Computed values

Ag6SrF8 [R-3] by HSE06 → calculated minimum direct energy gap 2.55 eV, calculated E_gap with SO coupling 2.40 eV
UBa2Se2S2 [I4/mmm] by HSE06 → calculated minimum direct energy gap 1.23 eV
Al7Sr6O16F [I-42d] by HSE06 → calculated minimum direct energy gap 5.26 eV, calculated E_gap with SO coupling 5.26 eV
Cs2ZnN12 [Pca21] by HSE06 → calculated minimum direct energy gap 5.30 eV, calculated E_gap with SO coupling 5.29 eV
bismuth magnesium titanate [P21/c] by HSE06 → calculated minimum direct energy gap 3.58 eV, calculated E_gap with SO coupling 2.94 eV, calculated lowest direct bandgap including spin-orbit interaction 3.18 eV
Tl3LiTe2Se6 [C2/m] by HSE06 → calculated minimum direct energy gap 0.37 eV, calculated E_gap with SO coupling 0.18 eV, calculated lowest direct bandgap including spin-orbit interaction 0.24 eV
VSnCuS4 [Imma] by HSE06 → calculated minimum direct energy gap 0.74 eV
MgNpO4 [Cmmm] by HSE06 → calculated minimum direct energy gap 3.22 eV
MgZn3Se4 [I-42m] by HSE06 → calculated minimum direct energy gap 2.68 eV, calculated E_gap with SO coupling 2.54 eV, calculated lowest direct bandgap including spin-orbit interaction 2.54 eV
ScTl2LiCl6 [Fm-3m] by HSE06 → calculated minimum direct energy gap 5.27 eV, calculated E_gap with SO coupling 4.97 eV, calculated lowest direct bandgap including spin-orbit interaction 5.01 eV
In2CeCsCl6 [R3] by HSE06 → calculated minimum direct energy gap 4.34 eV
chlorofluoromethane [P21] by HSE06 → calculated minimum direct energy gap 7.78 eV, calculated E_gap with SO coupling 7.76 eV